{"formula": "Cl on O's site in amorphous InGaZnO4 (cooled at 3 K/ps)", "case": "at an O site originally bonded to Ga at 1.85 Å, Zn at 1.96 Å, In at 2.16 Å, In at 2.38 Å", "xc": "HSE06", "remark": "a learned potential made the glass; not checked against measurements; one site in one model", "(+/-) charge transition level below the CBM [eV]": -0.75}